Simulation summary

| formula | space group | method | volume [Å³/atom] |
|---|---|---|---|
| Li₄Ni₃Mn₃W₂O₁₆ | Cm | r²SCAN+U | 10.2 |